DFT results

At the optB86b-vdW level, monolayer boron phosphide on a polar monolayer of CuInP2Se6 (2×2 on 1×1 cells, the polar layer strained to fit, as the polar layer's dipole switches from away from boron phosphide to toward it) (remark: not checked against measurements; sensitive to the choice of valence shells) shows a change in total energy per unit area of -1.40 meV Å⁻².